Calculated properties

compound	space group	case	theory	remark	result
one N atom on free-standing pristine graphene	-	-	rev-vdW-DF2 on r2SCAN+rVV10 geometries	r2SCAN+rVV10 missed the one such barrier measured; bonds of the sheet break open; the atom probably desorbs more easily than it passes; partly strain, at r2SCAN+rVV10's lattice constant	penetration barrier through the sheet from the landing site 4.09 eV
AlNi	Pm-3m	vacancy-mediated platinum diffusion, substitutional on the Al site, paired with V_Al	PBEsol on r2SCAN geometries	not checked against measurements; an upper bound; activation energies built on it missed their lab check	migration barrier in all three dimensions 2.30 eV; maximum saddle-point energy of the dopant-moving jumps, with the lowest dopant–vacancy pair as zero 1.22 eV
bare TiN(100) versus amorphous Al2O3 with 7.2 OH per nm²	-	initial uptake of MoOCl4 after the inhibitor aniline (100 Pa; a layer with a one-molecule gap in each cell wherever it stays), precursor at 10 Pa	transition-state theory on rev-vdW-DF2//r2SCAN+rVV10 (no better than guessing on published processes)	this method missed its lab check on sticking probabilities; first steps on ideal surfaces, not a film's selectivity; one patch of a glass that a learned potential made; the slab has a lower form; this approach missed its lab check on selectivity; uptake on TiN(100) may be too high	log10 of the uptake rate on TiN(100) over that on Al2O3 at 250 °C 0.0
isolated Li⁰–Hf⁰ atom pair	-	Φ = V/VC, with VC the bare-nucleus Coulomb repulsion, lowest electronic state found	scalar-relativistic r2SCAN	not checked against measurements	Coulomb screening factor for atoms 0.4 Å apart 0.0874; Coulomb screening factor for atoms 0.45 Å apart 0.0705; Coulomb screening factor for atoms 0.5 Å apart 0.0573; Coulomb screening factor for atoms 0.6 Å apart 0.0388
second intermediate in the aqueous cleavage of the Si-N bond of Si(NH2)3-N(SiH3)2 (a cluster model of silicon nitride) by water (helped by NH4⁺)	-	3 further explicit waters, etchant at 1 mol/L, associative path; at this point: adduct	ωB97M-V/SMD//B3LYP-D4	-	Si–N(leaving group) Wiberg bond index 0.67; IAO net charge q(Si) of the central atom 1.73 e; net atomic charge of the leaving N from IAO population analysis -1.34 e; Wiberg bond index (WBI) for the new Si-O bond 0.76
CCHCHCO* → CCHCHC* + O* on Ni(111)	-	-	RPBE//rev-vdW-DF2	not checked against measurements	energy of reaction with all species adsorbed separately -0.02 eV
amorphous In-Ga-Zn oxide (In:Ga:Zn = 2:2:1)	-	O atom (bonded to 3 Ga at 1.88 to 1.98 Å), defect-free, quenched sample 2	HSE06 on r2SCAN geometries	such values missed their lab check; a learned potential made the glass	¹⁷O NMR quadrupolar coupling parameter C_Q 4.86 MHz
bare Pt(111) surface	-	one impact of a neutral 6.8 eV Xe atom, projectile launched 45° from the normal, aimed to miss one top-layer platinum atom by 1.59 Å and another by 1.69 Å, 0 K substrate	r2SCAN molecular dynamics	not checked against measurements; one trajectory, not a mean	kinetic energy of the scattered Xe 3.93 eV; scattered Xe energy normalized to its incident energy 57.7 %; outgoing angle of the reflected xenon atom with respect to the surface normal 56 deg; θ_scat of reflected Xe (measured from the incident direction) 80 deg